Relaxed structures from a DFT study of these cases:
- a Si vacancy with added H near the interface of amorphous SiO2 on amorphous InGaZnO4
- a Si vacancy near the interface of amorphous SiO2 on amorphous InGaZnO4

They can include metastable forms and reference structures, such as a clean host or a free molecule. Learned potentials proposed many of the starting structures, and made any amorphous part.

A periodic cell (Ga20In20O150Si34Zn20, charge +2, net moment 2 μB), relaxed in r2SCAN:
244
Lattice="11 0 0 0 11 0 0 0 26.3236" pbc="T T T"
Si 9.357 10.086 0.04
O 7.662 9.983 0.106
O 9.814 0.553 0.379
O 6.764 1.905 0.419
Zn 0.478 5.803 0.541
O 1.558 7.511 0.494
Zn 8.881 2.137 0.585
O 4.665 3.75 0.555
Ga 6.319 0.162 0.706
O 2.178 2.541 0.703
O 2.183 10.472 0.806
In 5.415 5.803 0.897
O 9.575 6.046 0.952
O 6.66 7.47 1.11
O 10.023 9.036 1.109
In 8.646 7.58 1.868
Ga 0.905 8.728 1.892
Zn 3.005 3.904 1.967
O 9.046 3.289 2.111
In 1.919 1.038 2.174
O 1.08 4.775 2.164
O 6.042 10.784 2.458
O 4.29 5.436 2.647
Zn 4.61 9.401 2.703
Ga 10.687 3.66 2.803
O 2.689 8.477 2.825
O 5.969 2.875 3.135
O 10.925 7.517 3.075
O 0.713 10.263 3.128
O 0.441 2.054 3.262
O 3.133 2.539 3.417
Zn 7.836 2.566 3.391
O 3.515 10.948 3.35
O 8.132 8.561 3.621
Zn 3.651 7.008 3.726
Ga 5.541 4.543 3.765
Zn 7.439 10.33 3.793
O 6.996 5.672 3.866
Zn 0.796 5.952 3.854
In 5.033 1.241 4.017
O 8.524 0.912 4.134
Ga 2.235 9.867 4.133
O 5.106 8.253 4.261
O 10.327 4.608 4.413
In 10.604 0.651 4.575
Zn 6.823 7.449 4.822
In 9.922 8.234 4.772
O 2.382 6.195 4.943
Ga 2.504 2.211 5.137
In 8.372 4.971 5.334
O 6.228 10.926 5.257
O 1.669 0.566 5.398
O 4.749 4.605 5.42
O 7.272 3.193 5.538
O 2.584 9.07 5.711
O 10.069 10.002 5.745
O 8.576 6.979 5.839
O 4.176 1.844 5.918
Zn 5.062 9.393 5.936
O 1.788 3.605 6.13
O 0.178 7.152 6.117
O 10.106 1.917 6.216
Zn 10.839 3.717 6.182
Ga 3.111 4.961 6.246
In 7.918 1.246 6.27
Ga 1.922 7.547 6.484
Ga 5.611 3.539 6.73
O 6.176 7.999 6.917
O 9.466 4.798 7.231
In 2.015 10.547 7.268
O 3.134 6.45 7.401
O 6.136 1.871 7.542
Ga 9.944 6.683 7.45
O 4.224 10.182 7.54
Ga 4.518 1.008 7.699
O 6.549 4.926 7.659
Zn 9.86 9.971 7.668
O 3.921 3.96 7.783
O 7.865 10.677 7.831
Zn 5.291 6.529 7.991
Ga 7.414 8.82 8
Zn 10.478 1.774 8.218
O 9.163 8.205 8.248
O 1.624 8.664 8.203
O 8.583 2.204 8.331
O 0.28 0.023 8.405
O 2.766 1.306 8.366
Ga 7.949 3.978 8.523
Ga 2.489 3.118 8.56
O 0.342 6.214 8.724
O 0.653 3.301 8.832
Ga 7.058 1.183 9.188
In 2.239 7.007 9.384
O 4.4 7.558 9.467
O 5.119 0.661 9.644
Ga 10.755 4.739 9.604
O 6.784 8.895 9.742
In 4.734 9.585 9.673
O 6.808 3.073 9.843
O 8.91 4.969 9.797
Zn 0.846 9.636 9.899
O 3.27 3.155 10.351
Zn 5.144 3.852 10.425
O 6.085 5.683 10.733
O 2.82 10.135 10.703
O 3.168 5.821 10.829
O 10.258 10.249 10.836
O 7.649 0.486 10.851
In 3.124 1.149 10.901
In 8.334 9.456 11.009
Ga 7.885 5.774 11.123
O 1.257 8.039 11.094
O 9.734 2.431 11.328
Ga 4.701 6.764 11.265
O 0.353 4.983 11.362
Zn 2.213 4.323 11.523
O 8.754 7.327 11.614
In 7.705 2.431 11.706
Ga 10.541 0.837 11.753
O 1.25 1.521 11.918
O 4.689 8.582 11.969
O 5.66 2.809 12.185
In 0.163 6.888 12.428
Zn 10.127 3.941 12.522
O 7.926 4.47 12.475
In 2.585 8.924 12.59
O 3.596 1.436 13.043
O 4.658 5.842 13.19
O 7.355 9.329 13.175
Ga 5.53 9.6 13.299
O 9.856 0.01 13.368
Si 5.103 1.896 13.435
O 2.189 6.922 13.449
O 5.892 0.441 13.489
O 2.461 4.263 13.452
Zn 8.373 7.691 13.551
O 10.052 5.615 13.696
O 10.235 8.353 13.674
O 1.295 10.053 13.733
In 6.288 4.555 13.838
Zn 7.881 0.123 13.869
O 8.167 2.025 13.946
In 1.786 2.212 13.877
Si 3.158 5.682 13.901
O 10.748 2.83 14.045
Si 10.754 9.832 14.101
O 4.076 9.329 14.432
O 7.27 6.408 14.579
O 5.344 2.91 14.667
Si 9.393 2.538 14.884
Si 9.559 5.428 15.212
O 8.873 3.984 15.457
O 3.433 5.692 15.508
O 8.348 6.515 15.613
O 10.341 10.006 15.682
O 2.154 2.206 15.848
Si 3.981 9.791 15.992
O 9.75 1.565 16.124
O 10.797 5.71 16.186
O 5.384 10.531 16.283
O 2.726 10.702 16.38
O 7.891 10.817 16.381
Si 9.511 0.036 16.594
Si 2.445 1.183 17.021
Si 3.453 5.071 16.988
O 3.908 8.502 16.977
O 4.537 3.901 17.093
Si 6.518 0.212 17.19
O 6.291 1.807 17.311
O 1.94 4.676 17.445
Si 0.523 5.445 17.582
O 3.755 1.56 17.924
Si 4.995 2.594 17.918
O 1.227 1.073 18.078
O 3.985 6.179 18.08
O 0.869 6.949 18.14
O 9.909 10.84 18.137
Si 4.186 7.728 18.33
O 10.503 4.671 18.561
O 6.524 10.589 18.688
Si 10.928 0.796 18.97
O 8.539 8.102 18.97
O 5.518 8.191 19.125
O 10.088 2.138 19.284
O 5.415 3.078 19.41
O 8.598 7 19.456
O 2.904 8.136 19.479
Si 1.351 7.348 19.599
Si 10.293 3.646 19.798
Si 5.905 9.655 19.831
O 0.364 0.062 20.34
O 0.392 8.426 20.274
O 3.124 3.839 20.392
O 4.409 10.088 20.357
O 1.657 6.075 20.49
O 0.625 3.652 20.688
Si 4.714 3.805 20.661
O 9.056 4.12 20.734
O 5.137 5.373 20.827
Si 3.479 8.929 20.955
Si 1.863 4.566 21.068
Si 0.651 9.748 21.204
O 6.778 9.675 21.168
O 2.214 9.588 21.638
O 4.141 7.71 21.75
O 5.007 3.011 22.025
Si 5.056 6.386 22.085
Si 8.828 3.93 22.33
O 6.553 6.88 22.335
O 7.564 2.976 22.583
O 2.009 4.76 22.646
O 10.827 9.747 22.553
Si 6.785 10.308 22.707
O 6.086 0.77 22.756
O 8.942 7.99 22.805
Si 6.124 2.363 22.998
O 10.194 3.391 22.991
O 8.364 10.565 23
O 8.56 5.367 23.089
Si 7.883 6.856 23.225
Si 9.465 9.442 23.342
O 4.424 5.598 23.361
O 6.122 9.293 23.745
Si 2.955 5.092 23.903
O 5.758 2.763 24.522
Si 10.607 3.424 24.57
O 2.372 6.39 24.685
O 0.784 2.342 24.786
O 2.994 3.726 24.772
O 7.584 6.944 24.816
O 9.764 9.455 24.915
O 2.849 9.116 25.048
O 3.04 0.951 25.099
O 10.947 4.919 25.143
O 9.171 3.158 25.311
Si 2.283 2.387 25.415
In 8.723 5.249 25.622
In 6.189 8.471 25.616
Si 2.762 7.608 25.693
Si 3.2 10.503 25.869
Si 5.96 3.192 26.077
O 6.868 4.554 26.22
O 4.313 7.297 26.166
O 4.816 10.309 26.289

A periodic cell (Ga20In20O150Si34Zn20, charge +2, net moment 2 μB), relaxed in r2SCAN:
244
Lattice="11 0 0 0 11 0 0 0 26.3236" pbc="T T T"
Si 9.357 10.086 0.037
O 7.662 9.982 0.103
O 9.814 0.553 0.376
O 6.764 1.904 0.416
Zn 0.478 5.803 0.539
O 1.558 7.511 0.491
Zn 8.881 2.137 0.583
O 4.665 3.75 0.553
Ga 6.319 0.162 0.703
O 2.178 2.541 0.701
O 2.184 10.472 0.804
In 5.415 5.803 0.894
O 9.575 6.046 0.949
O 6.66 7.469 1.107
O 10.023 9.035 1.106
In 8.646 7.58 1.866
Ga 0.905 8.727 1.89
Zn 3.004 3.904 1.965
O 9.045 3.288 2.109
In 1.919 1.039 2.171
O 1.079 4.775 2.162
O 6.042 10.784 2.455
O 4.29 5.436 2.645
Zn 4.609 9.4 2.701
Ga 10.687 3.66 2.801
O 2.688 8.476 2.822
O 5.969 2.874 3.132
O 10.925 7.516 3.073
O 0.713 10.263 3.125
O 0.44 2.053 3.259
O 3.515 10.948 3.348
O 3.133 2.539 3.415
Zn 7.835 2.566 3.39
O 8.132 8.56 3.619
Zn 3.65 7.008 3.724
Ga 5.541 4.542 3.763
Zn 7.439 10.33 3.79
O 6.995 5.672 3.865
Zn 0.795 5.951 3.853
In 5.033 1.241 4.014
O 8.524 0.912 4.132
Ga 2.235 9.867 4.131
O 5.105 8.252 4.258
O 10.326 4.608 4.411
In 10.604 0.65 4.573
Zn 6.823 7.448 4.82
In 9.921 8.234 4.77
O 2.382 6.194 4.94
Ga 2.504 2.211 5.135
In 8.371 4.971 5.334
O 6.228 10.925 5.254
O 1.669 0.566 5.396
O 4.748 4.604 5.417
O 7.272 3.192 5.535
O 2.583 9.07 5.708
O 10.07 10.001 5.743
O 8.576 6.979 5.838
O 4.176 1.844 5.915
Zn 5.062 9.393 5.934
O 1.788 3.604 6.129
O 0.178 7.151 6.114
O 10.106 1.916 6.213
Zn 10.839 3.716 6.18
Ga 3.111 4.96 6.244
In 7.918 1.245 6.267
Ga 1.922 7.546 6.482
Ga 5.612 3.539 6.728
O 6.175 7.998 6.915
O 9.466 4.797 7.229
In 2.015 10.547 7.265
O 3.134 6.45 7.398
Ga 9.944 6.683 7.448
O 6.137 1.87 7.539
O 4.223 10.182 7.537
Ga 4.518 1.008 7.696
O 6.551 4.926 7.653
Zn 9.86 9.971 7.665
O 3.923 3.96 7.782
O 7.865 10.676 7.829
Zn 5.292 6.527 7.989
Ga 7.414 8.819 7.998
Zn 10.478 1.773 8.216
O 9.163 8.204 8.246
O 1.623 8.664 8.2
O 8.583 2.203 8.329
O 0.28 0.023 8.402
O 2.766 1.306 8.364
Ga 7.95 3.977 8.521
Ga 2.489 3.118 8.556
O 0.342 6.213 8.722
O 0.653 3.3 8.831
Ga 7.058 1.182 9.185
In 2.239 7.006 9.382
O 4.4 7.557 9.464
O 5.119 0.661 9.641
Ga 10.755 4.739 9.602
O 6.784 8.894 9.739
In 4.733 9.584 9.67
O 6.808 3.072 9.84
O 8.909 4.968 9.795
Zn 0.845 9.636 9.896
O 3.27 3.155 10.348
Zn 5.144 3.852 10.421
O 6.085 5.683 10.729
O 2.819 10.135 10.7
O 7.649 0.485 10.848
O 3.167 5.821 10.826
O 10.257 10.248 10.834
In 3.123 1.149 10.899
In 8.333 9.455 11.007
Ga 7.884 5.774 11.12
O 1.256 8.039 11.092
O 9.733 2.431 11.325
Ga 4.701 6.763 11.262
O 0.353 4.983 11.36
Zn 2.213 4.322 11.52
O 8.753 7.327 11.611
Ga 10.54 0.837 11.75
In 7.704 2.431 11.703
O 1.25 1.521 11.915
O 4.689 8.582 11.966
O 5.659 2.809 12.182
In 0.163 6.888 12.425
Zn 10.126 3.941 12.52
O 7.925 4.47 12.472
In 2.585 8.924 12.587
O 3.595 1.436 13.041
O 4.658 5.842 13.187
O 7.355 9.329 13.173
Ga 5.529 9.6 13.296
O 9.856 0.01 13.366
Si 5.102 1.896 13.432
O 2.461 4.263 13.45
O 2.189 6.922 13.446
O 5.892 0.441 13.486
Zn 8.373 7.69 13.549
O 10.05 5.615 13.694
O 10.234 8.353 13.672
O 1.294 10.052 13.73
In 6.287 4.555 13.835
Zn 7.881 0.124 13.866
O 8.167 2.025 13.943
In 1.785 2.212 13.874
Si 3.158 5.682 13.898
O 10.747 2.83 14.043
Si 10.754 9.832 14.098
O 4.076 9.329 14.429
O 7.268 6.408 14.577
O 5.343 2.91 14.665
Si 9.393 2.538 14.882
Si 9.558 5.429 15.21
O 8.872 3.984 15.455
O 3.434 5.692 15.505
O 8.347 6.515 15.611
O 10.341 10.006 15.679
O 2.154 2.206 15.845
Si 3.981 9.791 15.989
O 9.75 1.565 16.122
O 10.795 5.713 16.184
O 5.384 10.531 16.28
O 2.726 10.702 16.377
O 7.891 10.817 16.378
Si 9.511 0.036 16.591
Si 2.445 1.183 17.018
Si 3.453 5.071 16.984
O 3.907 8.502 16.975
O 4.537 3.901 17.09
Si 6.518 0.212 17.187
O 6.291 1.807 17.307
O 1.94 4.677 17.441
Si 0.522 5.446 17.58
O 3.755 1.56 17.922
Si 4.995 2.594 17.915
O 1.226 1.073 18.075
O 3.985 6.179 18.077
O 0.87 6.95 18.138
O 9.908 10.84 18.134
Si 4.186 7.728 18.327
O 10.504 4.671 18.558
O 6.524 10.59 18.685
Si 10.928 0.795 18.967
O 8.541 8.102 18.964
O 5.518 8.191 19.121
O 10.088 2.138 19.282
O 5.416 3.078 19.407
O 8.592 7.003 19.455
O 2.905 8.136 19.477
Si 1.352 7.348 19.596
Si 10.293 3.645 19.795
Si 5.905 9.655 19.828
O 0.366 0.061 20.337
O 0.393 8.425 20.273
O 3.124 3.839 20.389
O 4.41 10.087 20.355
O 1.657 6.074 20.488
O 0.626 3.652 20.685
Si 4.714 3.805 20.657
O 9.057 4.119 20.731
O 5.137 5.373 20.825
Si 3.48 8.928 20.953
Si 1.864 4.565 21.065
Si 0.652 9.748 21.202
O 6.779 9.674 21.165
O 2.215 9.588 21.636
O 4.142 7.71 21.748
O 5.008 3.01 22.022
Si 5.056 6.386 22.082
Si 8.829 3.93 22.327
O 6.554 6.88 22.332
O 7.564 2.977 22.581
O 2.01 4.759 22.643
O 10.828 9.748 22.551
Si 6.786 10.307 22.703
O 6.087 0.769 22.752
O 8.942 7.991 22.801
Si 6.124 2.362 22.995
O 10.195 3.391 22.989
O 8.364 10.565 22.998
O 8.561 5.367 23.086
Si 7.884 6.856 23.222
Si 9.466 9.442 23.339
O 4.425 5.598 23.358
O 6.123 9.293 23.742
Si 2.955 5.093 23.901
O 5.757 2.762 24.519
Si 10.608 3.424 24.568
O 2.372 6.391 24.682
O 0.785 2.342 24.784
O 2.995 3.727 24.77
O 7.585 6.944 24.813
O 9.765 9.455 24.912
O 2.849 9.116 25.045
O 3.041 0.951 25.096
O 10.947 4.92 25.14
O 9.171 3.158 25.309
Si 2.284 2.387 25.413
In 8.723 5.249 25.619
In 6.189 8.471 25.613
Si 2.762 7.608 25.691
Si 3.201 10.503 25.866
Si 5.96 3.191 26.074
O 6.868 4.554 26.216
O 4.313 7.297 26.163
O 4.817 10.309 26.285

A periodic cell (Ga20In20O150Si34Zn20, charge +1, net moment 1 μB), relaxed in r2SCAN:
244
Lattice="11 0 0 0 11 0 0 0 26.3236" pbc="T T T"
O 4.756 10.337 0.019
Si 9.301 10.106 0.078
O 7.607 9.998 0.158
O 9.753 0.578 0.4
O 6.719 1.93 0.425
Zn 0.446 5.824 0.541
O 1.54 7.525 0.507
Zn 8.842 2.177 0.595
O 4.626 3.779 0.564
Ga 6.275 0.19 0.723
O 2.15 2.553 0.705
O 2.12 10.471 0.818
In 5.385 5.832 0.895
O 9.542 6.073 0.953
O 6.624 7.502 1.123
O 9.992 9.072 1.153
In 8.614 7.6 1.874
Ga 0.917 8.759 1.895
Zn 3.011 3.912 1.964
O 9.059 3.307 2.134
In 1.935 1.054 2.185
O 1.088 4.793 2.159
O 6.057 10.809 2.487
O 4.313 5.454 2.673
Zn 4.636 9.406 2.711
Ga 10.707 3.671 2.812
O 2.725 8.49 2.834
O 10.968 7.53 3.085
O 5.999 2.891 3.151
O 0.734 10.267 3.163
O 0.46 2.065 3.273
O 3.535 10.962 3.35
O 3.159 2.549 3.418
Zn 7.867 2.584 3.431
O 8.153 8.569 3.646
Zn 3.684 7.028 3.75
Ga 5.576 4.563 3.774
Zn 7.475 10.345 3.802
O 7.035 5.688 3.895
Zn 0.844 5.965 3.855
In 5.068 1.246 4.022
Ga 2.27 9.873 4.148
O 8.562 0.922 4.151
O 5.143 8.268 4.284
O 10.367 4.625 4.425
In 10.642 0.655 4.592
In 9.964 8.245 4.775
Zn 6.864 7.458 4.855
O 2.421 6.204 4.963
Ga 2.551 2.213 5.147
O 6.272 10.938 5.275
O 1.712 0.571 5.415
O 4.803 4.615 5.44
In 8.417 4.982 5.359
O 7.33 3.196 5.547
O 2.624 9.079 5.729
O 10.074 10.012 5.758
O 4.225 1.843 5.925
O 8.635 6.987 5.858
Zn 5.124 9.401 5.956
O 1.836 3.618 6.112
O 0.231 7.191 6.139
O 10.162 1.926 6.225
Zn 10.893 3.723 6.186
In 7.972 1.244 6.29
Ga 3.159 4.962 6.262
Ga 1.979 7.552 6.515
Ga 5.669 3.545 6.747
O 6.245 8.002 6.938
O 9.532 4.806 7.248
In 2.083 10.55 7.288
O 3.196 6.451 7.418
Ga 10.01 6.69 7.466
O 6.196 1.882 7.562
O 4.293 10.178 7.56
Ga 4.589 1.004 7.714
O 6.625 4.922 7.673
Zn 9.919 9.971 7.686
O 3.973 3.958 7.788
O 7.918 10.678 7.851
Zn 5.374 6.521 8.013
Ga 7.48 8.821 8.031
Zn 10.551 1.77 8.227
O 1.715 8.665 8.246
O 8.655 2.198 8.336
O 9.229 8.203 8.274
O 0.344 0.018 8.411
O 2.841 1.297 8.378
Ga 2.574 3.102 8.605
Ga 8.028 3.975 8.551
O 0.429 6.217 8.726
O 0.735 3.293 8.83
Ga 7.136 1.181 9.219
In 2.332 6.991 9.421
O 4.485 7.554 9.477
Ga 10.854 4.738 9.605
O 5.197 0.655 9.662
In 4.813 9.58 9.705
O 9.009 4.959 9.823
O 6.865 8.89 9.775
O 6.914 3.067 9.87
Zn 0.933 9.612 9.925
O 3.372 3.135 10.376
Zn 5.258 3.848 10.494
O 6.192 5.686 10.727
O 2.908 10.13 10.749
O 10.347 10.22 10.848
O 7.738 0.467 10.867
O 3.302 5.808 10.858
In 3.244 1.141 10.971
O 1.353 8.012 11.136
In 8.416 9.439 11.063
Ga 7.985 5.755 11.159
O 9.845 2.378 11.349
O 0.502 4.954 11.341
Ga 4.824 6.773 11.281
Zn 2.355 4.312 11.568
O 8.8 7.32 11.685
Ga 10.646 0.782 11.81
In 7.813 2.408 11.755
O 1.362 1.464 11.975
O 4.795 8.583 11.973
O 5.755 2.758 12.159
Zn 10.349 3.845 12.52
O 8.016 4.457 12.507
In 0.309 6.829 12.491
In 2.672 8.916 12.639
O 3.722 1.453 13.11
O 4.833 5.845 13.258
O 7.416 9.276 13.269
Ga 5.6 9.62 13.319
O 9.904 10.906 13.373
O 6.008 0.45 13.493
Si 5.241 1.927 13.462
O 2.619 4.23 13.488
O 2.341 6.887 13.452
Zn 8.444 7.67 13.644
O 10.368 5.435 13.726
O 10.33 8.258 13.737
O 1.342 9.996 13.802
O 8.294 1.966 13.942
In 1.914 2.163 13.948
Si 3.313 5.657 13.941
Zn 7.948 0.076 13.99
In 6.509 4.656 13.985
O 10.874 2.695 14.054
Si 10.8 9.759 14.155
O 4.112 9.356 14.399
O 5.531 2.966 14.669
O 8.02 6.149 14.754
Si 9.515 2.462 14.899
Si 9.463 5.399 15.068
O 8.996 3.897 15.459
O 3.548 5.684 15.538
O 10.29 9.928 15.71
O 2.189 1.977 15.914
Si 4.077 9.723 16.003
O 9.835 1.491 16.146
O 5.376 10.67 16.175
O 10.374 5.968 16.268
O 7.872 10.872 16.383
O 2.755 10.466 16.518
Si 9.502 10.987 16.635
O 4.319 8.401 16.873
Si 3.339 5.122 17.039
O 6.313 6.76 16.987
Si 2.446 0.968 17.111
Si 6.474 0.252 17.194
O 4.231 3.787 17.169
O 1.736 4.944 17.284
O 6.22 1.841 17.367
Si 0.274 5.618 17.565
O 7.344 4.744 17.733
Si 5.047 7.364 17.861
O 3.734 1.394 18.024
Si 4.866 2.546 17.977
O 1.195 0.903 18.128
O 7.245 5.898 18.071
O 3.968 6.178 18.116
O 0.508 7.064 18.25
O 9.848 10.769 18.181
O 10.407 4.632 18.512
O 6.444 10.525 18.636
Si 10.875 0.726 19.019
O 10.052 2.102 19.234
O 5.667 8.071 19.195
O 5.312 3.074 19.443
O 2.551 8.203 19.538
Si 1.133 7.428 19.679
Si 10.25 3.611 19.755
Si 5.829 9.592 19.81
O 4.316 9.993 20.239
O 0.249 0.061 20.43
O 3.059 3.971 20.405
O 1.38 6.064 20.492
O 0.144 8.418 20.492
O 0.578 3.588 20.657
Si 4.64 3.848 20.682
O 9.012 4.087 20.702
O 5.187 5.371 20.828
Si 3.299 8.88 20.815
Si 1.736 4.607 21.061
O 6.684 9.741 21.166
Si 0.583 9.755 21.313
O 4.034 7.702 21.67
O 2.162 9.635 21.68
O 4.903 3.034 22.048
Si 4.977 6.436 22.033
Si 8.764 3.954 22.298
O 6.461 6.954 22.362
O 7.484 3.023 22.568
O 1.889 4.766 22.654
O 10.796 9.841 22.697
Si 6.71 10.345 22.702
O 6.019 0.812 22.782
O 8.878 8.035 22.819
Si 6.049 2.404 22.996
O 10.121 3.422 22.992
O 8.496 5.407 23.03
O 8.29 10.597 23.017
Si 7.816 6.891 23.203
O 4.332 5.617 23.3
Si 9.396 9.482 23.376
O 6.059 9.348 23.772
Si 2.884 5.105 23.87
O 5.713 2.813 24.531
Si 10.549 3.454 24.562
O 2.325 6.391 24.7
O 0.726 2.374 24.799
O 2.944 3.742 24.76
O 7.532 6.948 24.808
O 9.65 9.445 24.962
O 2.979 0.96 25.113
O 10.889 4.95 25.141
O 2.814 9.128 25.063
O 9.117 3.19 25.318
Si 2.234 2.408 25.412
In 8.683 5.289 25.61
In 6.16 8.493 25.61
Si 2.733 7.614 25.689
Si 3.149 10.514 25.882
Si 5.923 3.221 26.084
O 4.287 7.309 26.156
O 6.841 4.575 26.252

A periodic cell (Ga20In20O150Si34Zn20, charge +1, net moment 1 μB), relaxed in r2SCAN:
244
Lattice="11 0 0 0 11 0 0 0 26.3236" pbc="T T T"
O 4.755 10.332 0.027
Si 9.301 10.104 0.083
O 7.608 9.995 0.162
O 9.753 0.576 0.407
O 6.719 1.926 0.424
Zn 0.448 5.821 0.546
O 1.542 7.52 0.51
Zn 8.842 2.174 0.597
O 4.628 3.776 0.565
Ga 6.275 0.187 0.727
O 2.151 2.549 0.709
O 2.117 10.466 0.822
In 5.387 5.828 0.899
O 9.544 6.069 0.957
O 6.624 7.499 1.128
O 9.993 9.069 1.156
In 8.615 7.597 1.877
Ga 0.918 8.756 1.897
Zn 3.011 3.909 1.967
O 9.058 3.304 2.137
In 1.934 1.05 2.189
O 1.088 4.789 2.163
O 6.058 10.808 2.491
O 4.312 5.45 2.676
Zn 4.637 9.403 2.714
Ga 10.706 3.668 2.816
O 2.726 8.487 2.837
O 10.969 7.527 3.088
O 5.999 2.888 3.154
O 0.734 10.263 3.167
O 0.459 2.061 3.277
O 3.158 2.546 3.422
Zn 7.866 2.581 3.435
O 3.535 10.959 3.352
O 8.153 8.566 3.649
Ga 5.576 4.56 3.778
Zn 3.685 7.024 3.753
Zn 7.475 10.343 3.806
O 7.034 5.685 3.898
Zn 0.843 5.962 3.858
In 5.067 1.243 4.025
O 8.562 0.919 4.155
Ga 2.27 9.87 4.151
O 5.143 8.265 4.287
O 10.366 4.622 4.428
In 10.642 0.652 4.596
In 9.964 8.242 4.777
Zn 6.864 7.456 4.859
O 2.421 6.202 4.967
Ga 2.55 2.211 5.151
O 6.272 10.935 5.279
O 1.712 0.568 5.418
O 4.802 4.612 5.443
In 8.417 4.979 5.362
O 7.329 3.193 5.551
O 2.624 9.076 5.733
O 10.074 10.009 5.762
O 4.225 1.841 5.928
O 8.635 6.984 5.861
Zn 5.123 9.398 5.96
O 1.835 3.616 6.116
O 0.23 7.189 6.142
O 10.161 1.923 6.23
Zn 10.892 3.721 6.19
In 7.971 1.242 6.294
Ga 3.159 4.96 6.266
Ga 1.978 7.55 6.518
Ga 5.667 3.542 6.751
O 6.244 8 6.942
O 9.531 4.803 7.252
In 2.082 10.548 7.292
O 3.195 6.45 7.421
Ga 10.008 6.689 7.469
O 6.195 1.88 7.566
O 4.292 10.177 7.564
Ga 4.588 1.002 7.718
O 6.623 4.921 7.676
Zn 9.918 9.969 7.69
O 3.972 3.956 7.792
O 7.917 10.677 7.856
Zn 5.372 6.52 8.018
Ga 7.479 8.82 8.036
Zn 10.549 1.767 8.231
O 1.713 8.664 8.249
O 8.653 2.196 8.34
O 9.227 8.201 8.277
O 0.342 0.015 8.416
O 2.839 1.295 8.379
Ga 2.571 3.099 8.607
Ga 8.026 3.973 8.555
O 0.428 6.216 8.728
O 0.733 3.291 8.834
Ga 7.134 1.18 9.224
In 2.33 6.99 9.424
O 4.482 7.555 9.481
Ga 10.851 4.736 9.607
O 5.195 0.655 9.666
In 4.811 9.581 9.71
O 9.007 4.958 9.827
O 6.863 8.889 9.78
O 6.912 3.066 9.874
Zn 0.929 9.611 9.929
O 3.368 3.133 10.379
Zn 5.255 3.847 10.495
O 6.189 5.686 10.727
O 2.904 10.131 10.755
O 7.734 0.466 10.873
O 3.3 5.806 10.86
O 10.345 10.219 10.853
In 3.241 1.141 10.981
O 1.349 8.011 11.138
In 8.413 9.438 11.068
Ga 7.981 5.755 11.162
O 0.499 4.953 11.344
Ga 4.822 6.773 11.284
O 9.839 2.376 11.355
Zn 2.352 4.312 11.569
O 8.797 7.319 11.69
Ga 10.643 0.781 11.817
In 7.808 2.407 11.761
O 1.357 1.468 11.984
O 4.791 8.584 11.979
O 5.747 2.747 12.156
Zn 10.348 3.841 12.523
O 8.008 4.457 12.51
In 0.303 6.827 12.493
In 2.669 8.915 12.642
O 3.715 1.453 13.122
O 4.83 5.848 13.255
O 7.411 9.275 13.274
Ga 5.595 9.617 13.33
O 9.898 10.904 13.378
O 6.001 0.448 13.507
Si 5.236 1.926 13.467
O 2.617 4.232 13.489
O 2.337 6.887 13.454
O 10.362 5.43 13.726
Zn 8.44 7.67 13.65
O 10.327 8.256 13.742
O 1.337 9.996 13.801
O 8.288 1.966 13.949
Si 3.311 5.659 13.94
Zn 7.943 0.075 13.995
In 1.908 2.17 13.956
In 6.506 4.662 13.987
O 10.865 2.698 14.065
Si 10.797 9.758 14.158
O 4.106 9.35 14.407
O 5.529 2.971 14.668
O 8.023 6.15 14.762
Si 9.505 2.463 14.909
Si 9.463 5.394 15.073
O 8.982 3.898 15.474
O 3.556 5.686 15.536
O 10.29 9.926 15.714
O 2.179 2.013 15.926
Si 4.058 9.728 16.009
O 9.826 1.489 16.154
O 5.375 10.649 16.19
O 10.39 5.955 16.265
O 7.87 10.862 16.389
O 2.741 10.499 16.496
Si 9.5 10.983 16.64
O 6.315 6.875 16.934
O 4.246 8.413 16.903
Si 3.355 5.119 17.036
Si 2.439 0.992 17.111
Si 6.473 0.243 17.2
O 4.248 3.784 17.157
O 1.753 4.944 17.291
O 6.22 1.834 17.363
Si 0.286 5.606 17.566
Si 5.04 7.383 17.851
O 3.731 1.402 18.026
Si 4.872 2.545 17.976
O 7.451 6.171 17.97
O 1.19 0.917 18.131
O 3.999 6.166 18.111
O 9.851 10.763 18.185
O 8.279 6.964 18.334
O 0.507 7.052 18.255
O 10.419 4.61 18.505
O 6.444 10.53 18.648
Si 10.874 0.723 19.024
O 10.043 2.092 19.249
O 5.661 8.076 19.194
O 5.322 3.078 19.438
O 2.551 8.188 19.547
Si 1.13 7.418 19.685
Si 10.257 3.603 19.758
Si 5.825 9.593 19.817
O 4.31 9.99 20.245
O 0.257 0.053 20.429
O 3.068 3.974 20.401
O 1.372 6.055 20.5
O 0.141 8.411 20.494
O 0.588 3.573 20.656
Si 4.649 3.85 20.678
O 9.024 4.094 20.705
O 5.195 5.372 20.833
Si 3.298 8.871 20.821
Si 1.741 4.598 21.062
O 6.68 9.736 21.174
Si 0.583 9.748 21.316
O 4.037 7.698 21.678
O 2.16 9.623 21.687
O 4.91 3.032 22.043
Si 4.981 6.433 22.04
Si 8.77 3.954 22.299
O 6.464 6.953 22.37
O 7.49 3.021 22.563
O 1.897 4.755 22.655
O 10.795 9.84 22.698
Si 6.708 10.344 22.708
O 6.021 0.811 22.785
O 8.88 8.032 22.824
Si 6.054 2.404 22.994
O 10.126 3.42 22.994
O 8.499 5.404 23.035
O 8.289 10.594 23.021
Si 7.819 6.888 23.209
O 4.337 5.611 23.305
Si 9.396 9.481 23.38
O 6.057 9.348 23.78
Si 2.888 5.098 23.873
O 5.719 2.817 24.528
Si 10.551 3.45 24.565
O 2.327 6.386 24.701
O 0.727 2.37 24.803
O 2.946 3.736 24.764
O 7.536 6.946 24.814
O 9.652 9.445 24.965
O 2.98 0.954 25.118
O 10.891 4.946 25.145
O 2.815 9.123 25.066
O 9.119 3.186 25.319
Si 2.235 2.403 25.416
In 8.685 5.285 25.614
In 6.161 8.489 25.615
Si 2.734 7.609 25.691
Si 3.148 10.508 25.887
Si 5.924 3.219 26.084
O 4.288 7.304 26.158
O 6.844 4.571 26.256
